Simulation summary

Crystal  Space group  Case  Method  Mean atomic volume [Å³/atom]
GaBP2  R3m  +0.5% uniaxial strain along [0001]  PBE  16.1
SnSi2CGe2  P3m1, trigonal  biaxial ε∥ = -2%, (0001) plane  LDA  18.1